Calculated properties

Si4O5N2 on Si(001), Si atom (bonded to 1 H at 1.50 Å, 1 O at 1.64 Å and 2 Si at 2.36 to 2.39 Å; 3.1 Å from the defect's centre; 1.0 Å into the Si from the interface) at a regular Si-Si bond with added 2 H (charge 0; 1.0 Å into the Si from the interface) in a stack | HSE06 (remark: one small model of the interface; a bond of the stack has broken) | intrinsic-atomic-orbital (IAO) charge of Si (ground state): 0.68 e
clean TiN(100) surface, Cl atom (in Cl4W; bonded to W, and to Ti of the surface; one of 4 alike) of reacted WCl6 (split into Cl4W (on N and Ti) and 2 × Cl (on Ti)), coverage 0.86 per nm² | RPBE ΔSCF on r2SCAN+rVV10 geometries (remark: not checked against measurements; other products may be lower) | core-level Cl 2p3/2 binding-energy shift (relative to Cl bonded to W in gaseous WCl6, after adding the adsorbate-free surface's work function): -3.82 eV
O_i in amorphous InGaZnO4 generated with a cooling rate of 270 K/ps, at a site where it rests at charge 0 as a peroxide ion, with O bonded to Zn at 2.00 Å, In at 2.09 Å, and O bonded to In at 2.12 Å, Zn at 2.27 Å, Zn at 2.32 Å, Fermi level at the conduction band minimum, against ½O2 | HSE06 (relaxed in HSE06) (remark: a learned potential made the glass; not checked against measurements, and a related check on crystals missed; one site in one model; includes a lasting rearrangement of the glass) | formation energy (charge -2): -1.83 eV
a-InGaZnO (In:Ga:Zn = 1:1:2), In atom (bonded to 4 O; 3.88 Å from the defect) at interstitial H (charge +1; as a hydroxyl; nearest metals Zn at 2.3 Å, Zn at 2.4 Å, Ga at 2.8 Å, Zn at 3.1 Å and Ga at 3.2 Å) | LAK on r2SCAN geometries (remark: such values missed their lab check, which had only other elements; a learned potential made the glass; the sign means little, as η is near 1) | quadrupole coupling C_Q of ¹¹⁵In: -174 MHz
clean Rh(111), ordered monolayer of the phosphonic acid C6H2F5O3P (R-PO(OH)2 → RPO3H* + ½ H2, R = pentafluorophenyl), 4.02 molecules per nm², 2 per cell | rev-vdW-DF2 (remark: not checked against measurements) | reaction energy per molecule (from the uncoated surface and the gas, negative if favourable): -1.95 eV | reaction energy per area (from the uncoated surface and the gas, negative if favourable): -7.9 eV/nm² | work function of the uncoated surface: 5.45 eV
reaction Al(acac)(CH3)2* → Al(CH3)2* + acac* on Al/Cu-terminated η2-CuAl(001) (axes b < c < a), acac: acetylacetonate | rev-vdW-DF2 (remark: this method missed its lab check; only an estimate, as no saddle converged) | activation barrier from the adsorbed reactant: 1.37 eV | energy of the transition state relative to the gas-phase reactant: -0.84 eV
hexagonal GaN, Sn_Ga-Cd_Ga pair, charge +1, spin 1/2, about Cs symmetry, nucleus: Ga with 4 N at 1.92 to 1.98 Å, 5.2 Å from the atom with the most spin, mean of 2 alike | HSE06 | quadrupole coupling eQVzz/h of ⁶⁹Ga: 13.2 MHz | field-gradient asymmetry η: 0.43 | net spin on the atom (in its Voronoi cell): 0.002 electrons | net s spin on the atom (in its PAW sphere): -0.001 electrons | net p spin on the atom (in its PAW sphere): 0.002 electrons | net d spin on the atom (in its PAW sphere): 0.002 electrons
the reaction Hf(cyclo[CCHCHCHCH])Cp(NH)Cl* → HfCp(NH)Cl* + cyclo[CCHCHCHCH]* on Hf/N-terminated HfN(100) | optB88-vdW//rev-vdW-DF2 (remark: the same calculation in rev-vdW-DF2 missed its lab check; DFT didn't follow the whole path) | activation barrier from the adsorbed reactant: 0.94 eV
amorphous In2O3, In atom (bonded to 5 O at 2.05 to 2.21 Å), defect-free, quenched sample 5 | LAK on r2SCAN geometries (remark: such values missed their lab check, which had only other elements; a learned potential made the glass; the sign means little, as η is near 1) | quadrupole coupling C_Q of ¹¹⁵In: 293 MHz
clean Ir(111), ordered monolayer of the phosphonic acid C12H27O3P (R-PO(OH)2 → RPO3* + H2, R = dodecyl), 3.93 molecules per nm², 1 per cell | optB88-vdW on rev-vdW-DF2 geometries (remark: not checked against measurements; noisy by about 0.05 eV) | work function of the uncoated surface: 5.77 eV
luzonite-type Ga0.75Al0.25As, Mn_Ga, an ordered alloy, in the growth that favours it most, with chemical potentials relative to the elements of -1.03 eV for Mn and -0.9 eV for Ga | r2SCAN with HSE06 band edges (remark: the defect may not keep this charge in a larger cell; not checked against measurements) | formation energy with Fermi level at valence band top (charge +2): 2.05 eV | formation energy with Fermi level at valence band top (charge +1): 1.54 eV | formation energy with Fermi level at valence band top (charge -2): 3.98 eV
amorphous InZnO_x (In/Zn = 2/1), In atom (neighbours O at 2.06, 2.10, 2.11, 2.17 and 2.19 Å; nearest metal Zn at 3.17 Å; 2.39 Å from the defect) at an O vacancy (charge +2; the missing O was bonded to 2 In and 1 Zn; nearest metals In at 2.4 Å, Zn at 2.6 Å, In at 2.8 Å, In at 3.0 Å and In at 3.1 Å) | HSE06 ΔSCF on r2SCAN geometries (remark: not checked against measurements; a learned potential made the glass; without the cell's charged background, about 0.2 eV higher per unit of positive charge) | core-level In 3d binding-energy shift (relative to its element's mean in the defect-free film): 0.18 eV
Cu (space group Fm-3m), I atom adsorption on the (111) surface, unreconstructed, with the A step (close-packed, with a square microfacet), on the vicinal (557) surface with terraces 12.4 Å wide, one I per 7.6 Å of step, with I in the terrace's middle, in an hcp hollow, bonded to 3 Cu of the terrace | PBEsol (remark: not checked against measurements) | energy relative to its best terrace site: 0.04 eV
WCl5 on fluorinated wurtzite ZnO(10-10) with 11.9 F/nm², coverage 0.75 per nm², intact | HSE06-D3//r2SCAN+rVV10 (remark: not checked against measurements; partly dissociated, with a bond stretched by over 18%; the surface is metastable, as it has a lower form; at best metastable, as a reacted form is lower in r2SCAN+rVV10; a bond of the surface opens) | adsorption energy (negative if bound): -2.02 eV
Sb_B–H_ad complex in free-standing monolayer h-BN | HSE06 (remark: such sites, shapes and spins missed their lab check) | net spin moment (charge +1): 0.0 μB | distance from the Sb atom to its nearest neighbour, N (charge +1): 1.98 Å | Bader charge of the Sb atom (charge +1): 1.74 e | distance from the H atom to its nearest neighbour, N (charge +1): 1.02 Å | Bader charge of the H atom (charge +1): 0.44 e | net spin moment (charge 0): 1 μB
gas-phase abstraction from B(CH3)3 by OH to form B(CH2)(CH3)2 and H2O | ωB97X-D3(BJ) | C-H distance (reacting bond in the first reactant): 1.11 Å | C-H Mayer bond order (reacting bond in the first reactant): 0.91 | Hirshfeld charge on the C at the reaction site in the first reactant: -0.22 e
4H-SiC, N_i-Ti_Si pair, in its lowest form at each charge | r²SCAN (remark: the spin is unsure; not checked against measurements) | lowest principal value of the elastic dipole (positive if it expands the crystal) (charge +1, Fermi level at the valence band top): 13.6 eV | middle principal value of the elastic dipole (positive if it expands the crystal) (charge +1, Fermi level at the valence band top): 15.5 eV | highest principal value of the elastic dipole (positive if it expands the crystal) (charge +1, Fermi level at the valence band top): 30.2 eV
F-43m phase of BP with Ge-for-B substitution at 6.25% of the B positions (doping level 2.7×10²¹ cm⁻³), periodic array of neutral dopants, at the undoped r2SCAN lattice, no spin-orbit coupling | TASK on r2SCAN geometries (remark: not checked against measurements) | dopant scattering potential for electrons (rms matrix element times cell volume, between states 1.39 Å⁻¹ apart and 0.10 eV from the band edge): 89 eV Å³
cleavage of the V–O bond by HF in water for the VO(OH)2-OVO(OH)2 cluster model of V2O5, 3 further explicit waters, etchant at 1 mol/L, a path on which the metal first binds the new group | LC-ωPBE-D3(BJ)/SMD//B3LYP-D4 (remark: this method missed its lab check; the change with temperature is unreliable; the metal has fewer neighbors than in many solids, so may react far more easily than its film; the metal may hold too few waters; ωB97M-V's barriers on metals are below measured ones; forms with a further bridge, which can be much lower, were left out) | log10 of the Eyring rate per bond in s⁻¹ (80 °C, 1 mol/L of etchant): 4.8
bilayer of GaSe-type Ga2SSe (Se-Ga-Ga-S from the bottom) on GaS in AbbA CbbC stacking, sites lettered from the bottom, anions in capitals, strained to a common lattice | optB86b-vdW (remark: not checked against measurements; sensitive to the choice of valence shells) | energy relative to AbbA BaaB stacking: 0.78 meV per unit cell | interlayer spacing between the facing atomic planes: 3.185 Å
beta-Si3N4 (space group P63/m), Mg on Si's site next to Si on N's site, charge 0, spin 1/2, on the N site with 3 Si at a mean 1.73 Å, about Cs symmetry, nucleus: N with 3 Si at 1.72 to 1.77 Å, 4.57 Å from the atom with the most spin | HSE06 | net p spin on the atom (in its PAW sphere): 0.053 electrons
WSe2 (2H polytype, P63/mmc) containing 6.7×10²⁰ V atoms per cm³ on 4.17% of its W lattice sites, bulk layered crystal, periodic array of neutral dopants, at the undoped r2SCAN+rVV10 lattice, no spin-orbit coupling | r2SCAN on r2SCAN+rVV10 geometries (remark: the same calculation in HSE06 missed its lab check) | optical effective mass (undoped host with as many holes in rigid bands): 0.858 m_e | unscreened plasma energy (undoped host with as many holes in rigid bands): 1.04 eV
an O vacancy near the interface of GeO2 on Ge(111), 2.3 Å into the amorphous GeO2 from interface 1, at a site bonded to 2 Ge, Fermi level at the VBM of Ge, against O2 molecules | HISS (remark: one site in one model; the carrier is trapped on other atoms nearby; not checked against measurements) | formation energy (charge -2): 6.40 eV
Mo (space group Im-3m), cleavage through a sheet of Re on Mo sites in the (100) plane, 2.52 Re per nm² or 1 per 4 primitive cells of the plane, neutral cell, cut between atomic planes 1.58 Å apart | r²SCAN (remark: not checked against measurements; r2SCAN probably overstates the clean faces' magnetism) | relaxed work of separation (both faces together): 6.85 J/m²
PtSSe (S-Pt-Se from the bottom) on PtS2 bilayer in AbC CbA stacking, sites lettered from the bottom, anions in capitals, strained to a common lattice | r2SCAN+rVV10 (remark: not checked against measurements) | energy relative to AbC AcB stacking: 106.48 meV per unit cell | interlayer spacing between the facing atomic planes: 3.730 Å | electrostatic potential step (vacuum above minus below): 719.9 mV
monoclinic HfO2 (space group P21/c), V_O-Al_Hf pair, on the O site with 3 Hf neighbours at a mean 2.08 Å, net spin 0 μB at charge +1 and 1 μB at charge 0 | HSE06 (remark: such values missed their lab check) | relaxation energy (charge +1, from the geometry of charge 0): 1.19 eV | Huang Rhys factor (charge +1, from the geometry of charge 0): 38 | effective phonon energy (charge +1, along the +1/0 configuration coordinate): 26 meV | relaxation energy (charge 0, from the geometry of charge +1): 1.14 eV | Huang Rhys factor (charge 0, from the geometry of charge +1): 37 | effective phonon energy (charge 0, along the +1/0 configuration coordinate): 26 meV
zinc substituting for hafnium near the interface of amorphous HfO2 on amorphous InGaZnO4, 2.6 Å into the amorphous HfO2 from interface 2, at a site bonded to 6 O | HSE06 (remark: one site in one model) | net spin moment (charge state -2): 0.00 μB | length of the Zn atom's shortest bond, to O (charge state -2): 1.948 Å | intrinsic atomic orbital (IAO) charge of the Zn atom (charge state -2): 1.52 e
solid Fe(C12H28N2)Cl2 (C12H28N2 has SMILES CN(CCN(C)C(C)(C)C)C(C)(C)C), molecular crystal, space group C2/c, 2 formula units per primitive cell | r2SCAN+rVV10//rev-vdW-DF2 (remark: the same calculation in rev-vdW-DF2 missed its lab check on differences between like compounds) | static sublimation energy (no vibrations): 150.7 kJ/mol | sublimation enthalpy at 298 K (estimated as the static energy minus 2RT): 145.8 kJ/mol
water-induced Si–Si bond scission in the Si(SiH3)F2-SiH3 cluster model of silicon in aqueous solution, 1 further explicit water, in pure water, direct path with no adduct | ωB97M-V/SMD//B3LYP-D4 (remark: this method missed its lab check) | electronic energy of the reactant complex relative to the separated reactants: -26.9 kJ/mol | electronic energy of the transition state relative to the separated reactants (Si-O forms, Si-Si breaks and H transfer): 67.4 kJ/mol | electronic energy of the product complex relative to the separated reactants: -139.6 kJ/mol
Au_Si associated with H near the HfO2/SiO2/Si0.75Ge0.25(001) interface, Si0.75Ge0.25 strained to Si, 3.0 Å into the Si0.75Ge0.25 from interface 1, the upper (001) face of Si0.75Ge0.25 against SiO2 | HISS (remark: one site in one model; shallow levels aren't counted) | stable charge with the Fermi level at the VBM of Si0.75Ge0.25: 0.00 e | stable charge with the Fermi level at the CBM of Si0.75Ge0.25: -1 e
single Mo adatom at a type-A step edge (square microfacet) of Ag(111) | transition-state theory on r2SCAN+rVV10 (remark: this method missed its lab check on barriers; the adatom is metastable, as it's lower once it enters or rearranges the surface; only a scale, as the barrier is under 3 kT) | rate per path of hopping on the terrace (25 °C): 1.7e+11 s⁻¹ | rate per path of hopping on the terrace (100 °C): 2.5e+11 s⁻¹ | rate per path of hopping on the terrace (250 °C): 3.8e+11 s⁻¹ | rate per path of hopping on the terrace (400 °C): 4.9e+11 s⁻¹
amorphous InGaO_x (In/Ga = 2/1), O atom (bonded to 3 In; 2.75 Å from the defect) at interstitial H (charge -1; as a hydroxyl; nearest metals Ga at 2.5 Å, In at 2.6 Å, In at 2.7 Å, Ga at 2.8 Å and In at 3.5 Å) | r²SCAN (remark: such values missed their lab check; a learned potential made the glass; it may ionize in a larger cell; metals trap two of the electrons, and in HSE06 such forms are almost never as stable as charge +1) | quadrupole coupling C_Q of ¹⁷O: 4.21 MHz | field-gradient asymmetry η: 0.39